{"compound": "Mg at the Σ27 (115)[1-10] symmetric tilt grain boundary of fcc Cu", "system": "1.0 solutes per nm² of boundary", "method": "r2SCAN", "remark": "this method missed its lab check; may depend on the cell's size", "segregation energy from its most stable site in bulk Cu (negative if bound) (most stable site) [eV]": -0.51}